Calculated properties

Within DFT (r2SCAN), Zr₃NiRhAuZn₃ (P6̄) is found to have an imaginary dielectric function ε_2 (interband only) at 0.5 eV of 103, an imaginary dielectric function ε_2 (interband only) at 0.75 eV of 36, an imaginary dielectric function ε_2 (interband only) at 1 eV of 26, an imaginary dielectric function ε_2 (interband only) at 1.25 eV of 22, an imaginary dielectric function ε_2 (interband only) at 1.5 eV of 21 and an imaginary dielectric function ε_2 (interband only) at 2 eV of 27.

Within r²SCAN+rVV10, La₆SiAs₂S₃ (C2/m) is found to have a nearest-neighbour bond length d(La–Si) of 3.00 Å, a nearest-neighbour bond length d(La–S) of 3.01 Å and a nearest-neighbour bond length d(La–As) of 3.02 Å.

Nb₄C₃S (P6₃/mmc) was studied in DFT (r2SCAN), where its Nb 4d orbital occupancy per atom equals 4.0, its mean energy of the filled niobium 4d states measured from the Fermi level equals -4.33 eV, its C 2p orbital occupancy per atom equals 3.2, its mean energy of the filled carbon 2p states measured from the Fermi level equals -4.69 eV, its S 3p orbital occupancy per atom equals 4.5 and its mean energy of the filled sulfur 3p states measured from the Fermi level equals -5.73 eV.

Within DFT (r2SCAN), SrCaTi₂O₆ (Pmc2₁) is found to have a r²SCAN bandgap excluding SOC of 2.76 eV.